Q: What does AM05 give for an In substitutional on Ga (site 2 of 5) in Ba<sub>2</sub>CuGa<sub>7</sub> (space group Cmm2) (1 out of 21) (remark: doubtful)?
A: The near-Fermi-level density of states (DOS, window half-width ≈ 0.4 eV) is 0.347 states/eV per atom.

Task: estimate the r2SCAN+rVV10 result for the (100) CaZn<sub>3</sub>Ge<sub>2</sub> surface (space group C2/m) (t<sub>film</sub> = 7.2 Å).
Answer: near-Fermi-level density of states (DOS, window half-width ≈ 0.2 eV) 0.263 states/eV per atom

Q: What does r2SCAN give for MoPO4 (space group Cmcm) (remark: not the ground state)?
A: The lattice parameter a is 5.251 Å, the b-axis lattice constant is 8.041 Å and the c-axis length is 6.687 Å.

Task: estimate the HSE06 result for Ga<sub>4</sub>Se<sub>3</sub>Te<sub>3</sub> (space group Cm).
Answer: calculated largest energy gap near the Fermi level 1.626 eV and calculated energy gap between occupied and unoccupied states 1.626 eV

Task: estimate the r2SCAN result for neutral interstitial Ge in BaGeAs<sub>2</sub>O<sub>8</sub> (space group C2/m) (36-atom cell, chemical potentials of the pure elements).
Answer: formation energy E<sub>f</sub> 1.68 eV

Task: estimate the PET-OMat-S (machine-learned potential) result for a Ru substitutional on Rh in La<sub>6</sub>RhCo (space group R-3) (1 out of 4).
Answer: substitution energy E<sub>sub</sub> 0.72 eV

Q: What does HSE12 give for the (100) CsNa<sub>2</sub>CuS<sub>2</sub> surface (space group I4/mmm) (t<sub>film</sub> = 4.9 Å)?
A: The electron affinity χ is 1.43 eV.

Q: What does r2SCAN give for a Be substitutional on Ni in rhombohedral LaNiO<sub>3</sub> (dopant: Be, 12.5%)?
A: The lattice parameter a is 5.448 Å, the c-axis length is 13.07 Å, the average distance from the dopant site to its 6 nearest neighbors is 2.040 Å and the relative variation of the volume per atom is 0.929 %.

Task: estimate the LDA result for a neutral Na-on-In antisite in NaCd2InS4 (space group I-42m) (32-atom cell) (remark: doubtful: the moment doesn't fit the electron count, so bands are partly filled on this k-mesh).
Answer: total spin moment per cell 1.759 μ_B and maximum site-projected spin moment 0.168 μ_B

Q: What does DD-r2SCANH give for a neutral vacant Sb site in Al<sub>7</sub>P<sub>4</sub>Sb<sub>3</sub> (space group R3) (supercell of 42 atoms)?
A: The calculated energy gap between occupied and unoccupied states is 0.919 eV, the total spin moment per cell is 1 μ_B and the maximum site-projected spin moment is 0.089 μ_B.

Q: What does TASK give for EuCrO4 (space group I41/amd)?
A: The maximum site-projected spin moment is 6.188 μ_B.

Task: estimate the SCAN+rVV10 result for HfSn<sub>4</sub>Se<sub>10</sub> (space group P-3m1) (remark: doubtful: it includes the strain energy of another functional's geometry).
Answer: E<sub>form</sub> -0.57 eV/atom

Q: What does PBEsol give for a neutral Co-on-Cu antisite in CuCoAs (space group P4/nmm) (24-atom cell)?
A: The near-Fermi-level density of states (DOS, window half-width ≈ 0.4 eV) is 0.664 states/eV per atom, the spin polarization P close to the Fermi level is 3.86 %, the total spin moment per cell is 0.627 μ_B and the maximum site-projected spin moment is 0.153 μ_B.

Q: What does PBEsol give for a Pd substitutional on Ge in thortveitite-type indium digermanate (1 out of 6)?
A: The substitution energy E<sub>sub</sub> is 6.03 eV.

Task: estimate the r2SCAN result for a W substitutional on Re in LiBa<sub>2</sub>ReN<sub>4</sub> (space group P2<sub>1</sub>/m) (dopant: W, 12.5%).
Answer: total spin moment per cell 1 μ_B and maximum site-projected spin moment 0.488 μ_B

Q: What does HSE06 give for the (11-20) Fe<sub>3</sub>Co<sub>2</sub>Ni surface (space group P3m1) (t<sub>film</sub> = 7.3 Å) (remark: not the ground state)?
A: The E<sub>vac</sub> − E<sub>F</sub> is 3.98 eV.

Q: What does r2SCAN give for the (11-20) TaMoSi<sub>2</sub>C<sub>4</sub> surface (space group P3m1) (t<sub>film</sub> = 4.7 Å)?
A: The E<sub>vac</sub> − E<sub>F</sub> is 4.77 eV.

Q: What does HSE06 give for the (100) In<sub>5</sub>Sn<sub>6</sub> surface (space group C2/m) (t<sub>film</sub> = 9.1 Å) (remark: doubtful)?
A: The near-Fermi-level density of states (DOS, window half-width ≈ 0.2 eV) is 0.339 states/eV per atom.

Q: What does PBEsol give for Ca<sub>5</sub>Pb<sub>3</sub> (space group P6<sub>3</sub>/mcm)?
A: The near-Fermi-level density of states (DOS, window half-width ≈ 0.4 eV) is 0.684 states/eV per atom.

Task: estimate the HSE06 result for the (100) BeCd<sub>2</sub>SeTe<sub>2</sub> surface (space group I-4m2) (t<sub>film</sub> = 8.5 Å).
Answer: E<sub>surf</sub> 0.27 J/m^2

Q: What does PBEsol give for SmCuSi (space group P63/mmc)?
A: The near-Fermi-level density of states (DOS, window half-width ≈ 0.2 eV) is 3.112 states/eV per atom, the spin polarization P close to the Fermi level is 86.71 % and the maximum site-projected spin moment is 5.300 μ_B.

Task: estimate the PBEsol result for the (010) surface of Ti3Ir (space group Immm) (4.4 Å film).
Answer: E<sub>vac</sub> − E<sub>F</sub> 4.30 eV

Q: What does PBEsol give for the (100) YCo<sub>2</sub>Si<sub>2</sub> surface (space group I4/mmm) (t<sub>film</sub> = 5.7 Å) (remark: doubtful)?
A: The near-Fermi-level density of states (DOS, window half-width ≈ 0.2 eV) is 0.836 states/eV per atom.

Q: What does r2SCAN give for the (101) TiNb<sub>4</sub>Ge<sub>3</sub> surface (space group I4/mcm) (t<sub>film</sub> = 6.7 Å)?
A: The E<sub>surf</sub> is 1.97 J/m^2.

Q: What does HSEsol give for a neutral C interstitial in NbPt<sub>6</sub>In (space group P4/mmm) (supercell of 32 atoms)?
A: The near-Fermi-level density of states (DOS, window half-width ≈ 0.4 eV) is 0.472 states/eV per atom.

Task: estimate the HSE12s result for a Pd substitutional on Ag in Sc<sub>4</sub>AgCu<sub>2</sub>Ga (space group R-3m) (1 out of 4).
Answer: near-Fermi-level density of states (DOS, window half-width ≈ 0.4 eV) 0.566 states/eV per atom

Task: estimate the r2SCAN result for scandium dioxide (space group C2/m).
Answer: volume 10.5 A^3/atom

Q: What does SCAN+rVV10 give for a Hf substitutional on Sc (10-fold site) in Sc<sub>2</sub>PdZn<sub>5</sub> (space group P2<sub>1</sub>/m) (1 out of 8)?
A: The near-Fermi-level density of states (DOS, window half-width ≈ 0.4 eV) is 0.411 states/eV per atom.

Q: What does SevenNet-l3i5 (machine-learned potential) give for HfZrTi<sub>2</sub>Ni<sub>4</sub>Si<sub>4</sub> (space group Cm) (remark: doubtful: it relaxed to a cell whose proportions differ from the given one's by over 8%)?
A: The volume is 14.5 A^3/atom.

Q: What does rVV10 give for MgMoF<sub>6</sub> (space group C2/m)?
A: The E<sub>form</sub> is -2.95 eV/atom.

Q: What does r2SCAN give for W<sub>5</sub>Mo<sub>7</sub> (space group P2/m)?
A: The lattice parameter a is 5.473 Å, the b-axis lattice constant is 4.466 Å and the c-axis length is 7.736 Å.

Q: What does HSE06 give for the (101) Nb<sub>4</sub>Ru<sub>5</sub>Zn surface (space group P4/mmm) (t<sub>film</sub> = 12.3 Å)?
A: The near-Fermi-level density of states (DOS, window half-width ≈ 0.2 eV) is 0.307 states/eV per atom.